Q: What does ωB97M-V/SMD//B3LYP-D4 give for breaking of the Ta–O bond in the Ta₂O₅ model compound TaO(OH)₂-OTaO(OH)₂ by ethanoic acid under aqueous conditions (3 additional explicit H₂O, etchant at 1 mol L⁻¹, path starting with binding of the new group at the metal center) (remark: this method missed its lab check; includes the metal's uptake of water; the metal may hold too few waters; forms with a further bridge, which can be much lower, were left out)?
A: The G(reactant complex) − G(separated reactants) at 25 °C is -62.6 kJ/mol, the activation free energy from the separated reactants to the first transition state (Ta–O bond formation) at 25 °C is -60.2 kJ/mol, the G_rel of the 1st intermediate (intact bond, new metal-bound group other than H2O, T = 25 °C, referenced to separated reactants) is -105.2 kJ/mol, the Gibbs free energy change from the isolated reactants to the second transition state (hydrogen transfer) at 25 °C is -90.0 kJ/mol, the ΔG of the second intermediate vs. separated reactants (bond intact, new ligand other than H2O on the metal, 25 °C) is -92.4 kJ/mol and the ΔG(TS3, Ta–O cleavage) vs. separated reactants at 25 °C is -28.4 kJ/mol.

Task: estimate the ωB97M-V/SMD//B3LYP-D4 result for the aqueous cleavage of the Si-Si bond of Si(OH)3-SiH2OH (a cluster model of silicon) by water (3 further explicit waters, in pure water, associative path) (remark: this method missed its lab check).
Answer: G(reactant complex) − G(separated reactants) at 25 °C 5.6 kJ/mol, relative Gibbs energy of intermediate 1 (adduct, 25 °C, separated reactants = 0) 85.1 kJ/mol, ΔG(IM2) relative to isolated reactants (adduct, T = 25 °C) 45.9 kJ/mol, Gibbs energy of the third transition state relative to the separated reactants (Si-Si breaks and H transfer, 25 °C) 106.6 kJ/mol, relative free energy ΔG of the bond-cleaved intermediate Int3 bearing a new group on the centre at 25 °C (separated reactants taken as zero) 57.9 kJ/mol and fourth transition-state free energy with respect to infinitely separated reactants (3 hydrogen transfers, 25 °C) 73.6 kJ/mol